Calculated properties

We ran r²SCAN on ZrTaRu2 [P4/mmm] and found that its reflection dip wavelength λ_dip is 720 nm and its dip reflectivity R_dip is 46 %.